Calculations on interfacial selenium impurity on silicon lattice sites, NiSi(010) on Si(001) (areal density 1.69 × 10¹⁴ cm⁻²) with r²SCAN (remark: a lone dopant may differ; an idealized interface; this method failed its lab check) yield an energy relative to the main interface site (in place of Si, in the interior of NiSi) of 1.40 eV.
Calculations on Ge in place of Si at the interface of NiSi(100) on Si(111) (1.3×10¹⁴ per cm²) with HSE06 (remark: the contact is strongly strained; an idealized interface; the same calculation in r2SCAN failed its lab check) yield an energy relative to the main interface site (in place of Si, in the interior of Si) of 0.01 eV, an energy relative to the main interface site (in place of Si, in the third atomic layer of Si) of 0.00 eV and an energy relative to the main interface site (in place of Si, in the interior of NiSi) of 0.37 eV.
With r²SCAN, we obtain for interfacial aluminum impurity on silicon lattice sites, PdSi(001) on Si(111) (areal density 1.3 × 10¹⁴ cm⁻²) (remark: an idealized interface; this method failed its lab check) an energy relative to the main interface site (in place of Si, in the interior of Si) of 2.00 eV, an energy relative to the main interface site (in place of Si, in the sixth atomic layer of Si) of 1.96 eV, an energy relative to the main interface site (in place of Si, in the third atomic layer of Si) of 1.72 eV, an energy relative to the main interface site (in place of Si, in the first atomic layer of Si) of 1.35 eV, an energy relative to the main interface site (in place of Si, in the first atomic layer of PdSi) of 0.42 eV and an energy relative to the main interface site (in place of Si, in the fourth atomic layer of PdSi) of 0.00 eV.
Calculations on Al- or Ga-site Sn at the AlN-on-GaN(0001) interface (areal density 2.85 × 10¹⁴ cm⁻²) with r²SCAN yield an energy relative to the main interface site (in place of Ga, in the interior of GaN) of -0.15 eV, an energy relative to the main interface site (in place of Ga, in the fifth atomic layer of GaN) of -0.06 eV, an energy relative to the main interface site (in place of Ga, in the third atomic layer of GaN) of 0.00 eV, an energy relative to the main interface site (in place of Ga, in the first atomic layer of GaN) of 0.17 eV, an energy relative to the main interface site (in place of Al, in the second atomic layer of AlN) of 0.26 eV and an energy relative to the main interface site (in place of Al, in the interior of AlN) of 0.27 eV.
With r²SCAN, we obtain for Se substituting for Ge or Si at the Ge/Si(110) heterointerface (areal density 1.59 × 10¹⁴ cm⁻²) an energy relative to the main interface site (in place of Ge, in the second atomic layer of Ge) of 0.00 eV and an energy relative to the main interface site (in place of Ge, in the interior of Ge) of -0.04 eV.
Calculations on O as an interstitial at the interface of PtSi(001) on Si(001) (0.84×10¹⁴ per cm²) with HSE06 (remark: another sort of site lies lower; an idealized interface; the same calculation in r2SCAN failed its lab check) yield an energy relative to the main interface site (as an interstitial, in the interior of Si) of 1.11 eV, an energy relative to the main interface site (as an interstitial, in the interface) of 0.00 eV and an energy relative to the main interface site (as an interstitial, in the interior of PtSi) of 2.87 eV.
With r²SCAN, we obtain for interfacial Sn_Si in the C49-TiSi$_2$(131)/Si(111) contact (areal density 1.3 × 10¹⁴ cm⁻²) (remark: a nearly equal site gives another shift; an idealized interface; this method failed its lab check) an energy relative to the main interface site (in place of Si, in the interior of C49-TiSi2) of 1.08 eV.
Calculations on Pb in place of Ge or Si at the interface of Ge on Si(111) (1.95×10¹⁴ per cm²) with HSE06 yield an energy relative to the main interface site (in place of Si, in the interior of Si) of 0.09 eV, an energy relative to the main interface site (in place of Si, in the third atomic layer of Si) of 0.08 eV, an energy relative to the main interface site (in place of Si, in the first atomic layer of Si) of 0.00 eV and an energy relative to the main interface site (in place of Ge, in the interior of Ge) of 0.12 eV.
With r²SCAN, we obtain for Sc in place of Al, Ga or In at the interface of In0.5Al0.5P on In0.5Ga0.5P(001) (1.55×10¹⁴ per cm²) an energy relative to the main interface site (in place of In, in the interior of In0.5Al0.5P) of 0.13 eV and an energy relative to the main interface site (in place of Al, in the interior of In0.5Al0.5P) of 0.03 eV.
Calculations on Se in place of Si at the interface of NiSi2(110) on Si(110) (1.59×10¹⁴ per cm²) with r²SCAN (remark: an idealized interface; this method failed its lab check) yield an energy relative to the main interface site (in place of Si, in the interior of Si) of 1.18 eV, an energy relative to the main interface site (in place of Si, in the fifth atomic layer of Si) of 1.12 eV, an energy relative to the main interface site (in place of Si, in the third atomic layer of Si) of 0.96 eV, an energy relative to the main interface site (in place of Si, in the second atomic layer of Si) of 0.22 eV, an energy relative to the main interface site (in place of Si, in the first atomic layer of Si) of 0.00 eV and an energy relative to the main interface site (in place of Si, in the first atomic layer of NiSi2) of 0.21 eV.
With HSE06, we obtain for Al- or Ga-site In at the Al$_{0.25}$Ga$_{0.75}$As-on-GaAs(001) interface (areal density 1.56 × 10¹⁴ cm⁻²) an energy relative to the main interface site (in place of Ga, in the interior of GaAs) of 0.03 eV, an energy relative to the main interface site (in place of Ga, in the first atomic layer of GaAs) of 0.01 eV, an energy relative to the main interface site (in place of Ga, in the second atomic layer of Al0.25Ga0.75As) of 0.00 eV and an energy relative to the main interface site (in place of Ga, in the interior of Al0.25Ga0.75As) of 0.00 eV.
Calculations on Si→Al substitution at the CoSi$_2$/Si(111) interface (type B) (areal density 1.95 × 10¹⁴ cm⁻²) with r²SCAN (remark: the contact is strongly strained; an idealized interface; this method failed its lab check) yield an energy relative to the main interface site (in place of Si, in the interior of Si) of 1.44 eV, an energy relative to the main interface site (in place of Si, in the sixth atomic layer of Si) of 1.42 eV, an energy relative to the main interface site (in place of Si, in the third atomic layer of Si) of 1.36 eV, an energy relative to the main interface site (in place of Si, in the second atomic layer of Si) of 0.88 eV, an energy relative to the main interface site (in place of Si, in the first atomic layer of Si) of 0.73 eV and an energy relative to the main interface site (in place of Si, in the first atomic layer of CoSi2) of 0.00 eV.
Calculations on W in place of Ti at the interface of TiN(001) on In0.5Ga0.5As(001) (1.44×10¹⁴ per cm²) with r²SCAN (remark: the contact is strongly strained; an idealized interface; this method failed its lab check on Si and Ge) yield an energy relative to the main interface site (in place of Ti, in the first atomic layer of TiN) of 0.00 eV, an energy relative to the main interface site (in place of Ti, in the second atomic layer of TiN) of 0.34 eV and an energy relative to the main interface site (in place of Ti, in the interior of TiN) of 0.48 eV.
With HSE06, we obtain for C in place of Sb at the interface of InAs on GaSb(001) (1.33×10¹⁴ per cm²) an energy relative to the main interface site (in place of Sb, in the interior of GaSb) of 0.08 eV, an energy relative to the main interface site (in place of Sb, in the third atomic layer of GaSb) of 0.07 eV and an energy relative to the main interface site (in place of Sb, in the first atomic layer of GaSb) of 0.00 eV.
Calculations on Ru_Ni substitutional defect at the interface between NiSi(010) and Si(001) (areal density 1.69 × 10¹⁴ cm⁻²) with HSE06 (remark: an idealized interface; the same calculation in r2SCAN failed its lab check) yield an energy relative to the main interface site (in place of Ni, in the second atomic layer of NiSi) of 0.00 eV and an energy relative to the main interface site (in place of Ni, in the interior of NiSi) of 0.34 eV.
With r²SCAN, we obtain for interfacial carbon impurity on germanium lattice sites, NiGe(212) on Ge(001) (areal density 1.55 × 10¹⁴ cm⁻²) (remark: another sort of site lies lower; the contact is strongly strained; a lone dopant may differ; an idealized interface; this method failed its lab check) an energy relative to the main interface site (in place of Ge, in the interior of Ge) of 0.55 eV, an energy relative to the main interface site (in place of Ge, in the seventh atomic layer of Ge) of 0.46 eV, an energy relative to the main interface site (in place of Ge, in the third atomic layer of Ge) of 0.26 eV, an energy relative to the main interface site (in place of Ge, in the first atomic layer of Ge) of 0.46 eV, an energy relative to the main interface site (in place of Ge, in the second atomic layer of NiGe) of 0.00 eV and an energy relative to the main interface site (in place of Ge, in the interior of NiGe) of 0.89 eV.
Calculations on P in place of N at the interface of Al0.25Ga0.75N on GaN(0001) (2.85×10¹⁴ per cm²) with HSE06 yield an energy relative to the main interface site (in place of N, in the interior of GaN) of 0.02 eV, an energy relative to the main interface site (in place of N, in the fourth atomic layer of GaN) of 0.00 eV, an energy relative to the main interface site (in place of N, in the second atomic layer of GaN) of 0.01 eV and an energy relative to the main interface site (in place of N, in the interior of Al0.25Ga0.75N) of 0.31 eV.
With r²SCAN, we obtain for interfacial N_Si in the C49-TiSi$_2$(021)/Si(110) contact (areal density 1.19 × 10¹⁴ cm⁻²) (remark: another sort of site lies lower; the contact is strongly strained; a lone dopant may differ; an idealized interface; this method failed its lab check) an energy relative to the main interface site (in place of Si, in the interior of Si) of 2.09 eV, an energy relative to the main interface site (as an interstitial, in the interior of Si) of 1.84 eV, an energy relative to the main interface site (in place of Si, in the fifth atomic layer of Si) of 2.15 eV, an energy relative to the main interface site (in place of Si, in the third atomic layer of Si) of 1.77 eV, an energy relative to the main interface site (in place of Si, in the second atomic layer of Si) of 0.96 eV and an energy relative to the main interface site (in place of Si, in the first atomic layer of Si) of 0.00 eV.
Calculations on P in place of Ge or Si at the interface of Si0.5Ge0.5 on Si(001) (1.69×10¹⁴ per cm²) with r²SCAN (remark: the alloy is an ordered stand-in) yield an energy relative to the main interface site (in place of Si, in the interior of Si0.5Ge0.5) of 0.18 eV and an energy relative to the main interface site (in place of Ge, in the interior of Si0.5Ge0.5) of 0.13 eV.
Calculations on Te_As at the Pt(001)/GaAs(001) interface (areal density 1.56 × 10¹⁴ cm⁻²) with r²SCAN (remark: a lone dopant may differ; an idealized interface; this method failed its lab check on Si and Ge) yield an energy relative to the main interface site (in place of As, in the interior of GaAs) of 1.25 eV, an energy relative to the main interface site (in place of As, in the eighth atomic layer of GaAs) of 0.89 eV, an energy relative to the main interface site (in place of As, in the fourth atomic layer of GaAs) of 0.35 eV and an energy relative to the main interface site (in place of As, in the second atomic layer of GaAs) of 0.00 eV.
With HSE06, we obtain for Te_As at the Au(001)/GaAs(001) interface (areal density 1.56 × 10¹⁴ cm⁻²) (remark: a lone dopant may differ; an idealized interface; the same calculation in r2SCAN failed its lab check on Si and Ge) an energy relative to the main interface site (in place of As, in the interior of GaAs) of 1.11 eV, an energy relative to the main interface site (in place of As, in the fourth atomic layer of GaAs) of 0.32 eV and an energy relative to the main interface site (in place of As, in the second atomic layer of GaAs) of 0.00 eV.
With r²SCAN, we obtain for Zn in place of Al or Ga at the interface of Al0.5Ga0.5As on GaAs(001) (1.56×10¹⁴ per cm²) an energy relative to the main interface site (in place of Al, in the interior of Al0.5Ga0.5As) of 0.12 eV and an energy relative to the main interface site (in place of Ga, in the interior of Al0.5Ga0.5As) of 0.12 eV.
Calculations on W_Ti substitutional defect at the interface between TiSi(001) and Si(111) (areal density 1.95 × 10¹⁴ cm⁻²) with HSE06 (remark: the contact is strongly strained; an idealized interface; the same calculation in r2SCAN failed its lab check) yield an energy relative to the main interface site (in place of Ti, in the second atomic layer of TiSi) of 0.00 eV, an energy relative to the main interface site (in place of Ti, in the third atomic layer of TiSi) of 0.15 eV and an energy relative to the main interface site (in place of Ti, in the interior of TiSi) of 0.26 eV.
Calculations on NiSi$_2$(111)/Si(111) interface (type A) with interstitial F (areal density 1.95 × 10¹⁴ cm⁻²) with r²SCAN (remark: another sort of site lies lower; a nearly equal site gives another shift; a lone dopant may differ; an idealized interface; this method failed its lab check) yield an energy relative to the main interface site (as an interstitial, in the interior of Si) of 0.42 eV, an energy relative to the main interface site (in place of Si, in the first atomic layer of NiSi2) of 0.00 eV, an energy relative to the main interface site (as an interstitial, in the interface) of 0.00 eV, an energy relative to the main interface site (in place of Si, in the interior of NiSi2) of 0.85 eV and an energy relative to the main interface site (as an interstitial, in the interior of NiSi2) of 1.73 eV.
With HSE06, we obtain for interfacial indium impurity on silicon lattice sites, NiSi(010) on Si(001) (areal density 1.69 × 10¹⁴ cm⁻²) (remark: an idealized interface; the same calculation in r2SCAN failed its lab check) an energy relative to the main interface site (in place of Si, in the interior of Si) of 1.24 eV, an energy relative to the main interface site (in place of Si, in the third atomic layer of Si) of 0.83 eV, an energy relative to the main interface site (in place of Si, in the first atomic layer of Si) of 0.00 eV and an energy relative to the main interface site (in place of Si, in the interior of NiSi) of 0.52 eV.
Calculations on SiO$_2$/Si(110):Se_Si, interface site, graded model (areal density 1.59 × 10¹⁴ cm⁻²) with r²SCAN (remark: another sort of site lies lower; energies inside the oxide are probably several eV too high; a lone dopant may differ; an idealized interface; this method failed its lab check) yield an energy relative to the main interface site (in place of Si, in the interior of SiO2) of 7.98 eV and an energy relative to the main interface site (in place of O, in the interior of SiO2) of -0.95 eV.
With HSE06, we obtain for interfacial phosphorus impurity on silicon lattice sites, Er$_3$Si$_5$(0001) on Si(111) (areal density 1.3 × 10¹⁴ cm⁻²) (remark: a lone dopant may differ; an idealized interface; the same calculation in r2SCAN failed its lab check) an energy relative to the main interface site (in place of Si, in the interior of Si) of 0.86 eV, an energy relative to the main interface site (in place of Si, in the third atomic layer of Si) of 0.72 eV, an energy relative to the main interface site (in place of Si, in the second atomic layer of Er3Si5) of 0.00 eV and an energy relative to the main interface site (in place of Si, in the interior of Er3Si5) of -0.03 eV.
Calculations on Sc_Ni substitutional defect at the interface between NiSi(010) and Si(001) (areal density 1.69 × 10¹⁴ cm⁻²) with HSE06 (remark: another sort of site lies lower; a lone dopant may differ; an idealized interface; the same calculation in r2SCAN failed its lab check) yield an energy relative to the main interface site (in place of Ni, in the second atomic layer of NiSi) of 0.00 eV, an energy relative to the main interface site (in place of Si, in the third atomic layer of NiSi) of -0.36 eV and an energy relative to the main interface site (in place of Ni, in the interior of NiSi) of 1.76 eV.
With HSE06, we obtain for W in place of Ti at the interface of TiC(111) on 4H-SiC(0001) (3.05×10¹⁴ per cm²) (remark: an idealized interface; the same calculation in r2SCAN failed its lab check on Si and Ge) an energy relative to the main interface site (in place of Ti, in the third atomic layer of TiC) of 0.00 eV and an energy relative to the main interface site (in place of Ti, in the interior of TiC) of 0.26 eV.
With HSE06, we obtain for Ge- or Si-site S at the SiO$_2$-on-Si$_{0.75}$Ge$_{0.25}$(001) interface (areal density 1.66 × 10¹⁴ cm⁻²) (remark: another sort of site lies lower; energies inside the oxide are probably several eV too high; a lone dopant may differ; an idealized interface; this method failed its lab check) an energy relative to the main interface site (in place of Ge, in the interior of Si0.75Ge0.25) of 1.12 eV, an energy relative to the main interface site (in place of Si, in the second atomic layer of Si0.75Ge0.25) of 0.00 eV, an energy relative to the main interface site (in place of O, in the interface) of -1.49 eV and an energy relative to the main interface site (in place of Si, in the interior of SiO2) of 7.94 eV.
Calculations on Sn in place of Ge at the interface of Al(001) on Ge(001) (1.55×10¹⁴ per cm²) with r²SCAN (remark: an idealized interface; this method failed its lab check) yield an energy relative to the main interface site (in place of Ge, in the interior of Ge) of 0.20 eV, an energy relative to the main interface site (in place of Ge, in the sixth atomic layer of Ge) of 0.19 eV, an energy relative to the main interface site (in place of Ge, in the third atomic layer of Ge) of 0.17 eV, an energy relative to the main interface site (in place of Ge, in the second atomic layer of Ge) of 0.00 eV, an energy relative to the main interface site (in place of Ge, in the first atomic layer of Ge) of 0.06 eV and an energy relative to the main interface site (in place of Al, in the interior of Al) of 1.01 eV.
With HSE06, we obtain for In in place of Ge at the interface of GaAs on Ge(001) (1.55×10¹⁴ per cm²) an energy relative to the main interface site (in place of Ge, in the interior of Ge) of 0.72 eV and an energy relative to the main interface site (in place of Ge, in the first atomic layer of Ge) of 0.00 eV.